PBE+D3 run on TeSe3 [Im-3m, cubic] finished: bulk modulus = 71 GPa
PET-OMAD-S (machine-learned potential) run on TiCuAl4 [I4/mmm, tetragonal] finished: bulk modulus = 81 GPa
MACE-MPA-0 (machine-learned potential) run on Co3RuSi8 [Pm-3m, cubic] finished: bulk modulus = 176 GPa
rigid-ion Morse (force field) run on antiferrodistortive SrTiO3 (remark: doubtful) finished: bulk modulus = 169 GPa [lab value: SrTiO3 (cubic perovskite, Pm-3m): bulk modulus 174.2 GPa (calculated from measured elastic constants)]
DFT (PBE) run on Nb [Im-3m] finished: bulk modulus = 171 GPa [lab value: bulk modulus 170.2 GPa (300 K)]
DFT (PBE) run on Li5Zn [P-62m, hexagonal] finished: bulk modulus = 20 GPa
DFT (PBE) run on GaAlPSb [P3m1] finished: bulk modulus = 56 GPa
MACE-MPA-0 (machine-learned potential) run on InGa2B2P5 [I-4m2, tetragonal] finished: bulk modulus = 87 GPa
GFN1-xTB (tight binding) run on B2PN [P-4m2, tetragonal] finished: bulk modulus = 235 GPa
DFT (LDA) run on AlInO3 [R3c, rhombohedral] finished: bulk modulus = 194 GPa
PET-OMAD-S (machine-learned potential) run on AgCuAs2S2 [Pmn21, orthorhombic] finished: bulk modulus = 65 GPa
PET-OMAD-S (machine-learned potential) run on HfZr2N3 [P-3m1] finished: bulk modulus = 251 GPa
MACE-MPA-0 (machine-learned potential) run on ordered LaSc4Al0.5In0.5N6 [C2/m, monoclinic] finished: bulk modulus = 167 GPa
DFT (PBEsol) run on Cs2PtClF5 [I4mm, tetragonal] finished: bulk modulus = 14 GPa
MACE-MPA-0 (machine-learned potential) run on Ti4HfRuC2N4 [C2, monoclinic] finished: bulk modulus = 228 GPa
PET-OMat-S (machine-learned potential) run on GdCo3Ni2 [P6/mmm, hexagonal] finished: bulk modulus = 133 GPa